| crystal | space group | theory | theoretical optical absorption onset relative to E<sub>g</sub> [eV] | photon energy hν at the 10 per micron onset of direct absorption [eV] | optical absorption coefficient for vertical transitions at a wavelength of 589 nm [per μm] | ideal PCE at 0.5 μm absorber thickness (direct transitions only) [%] |
|---|---|---|---|---|---|---|
| V<sub>3</sub>O<sub>4</sub>F<sub>2</sub> | Pmn2<sub>1</sub>, #31 | r2SCAN+U shifted to the HSE06 gap | 0.42 | 1.72 | 34 | 20.1 |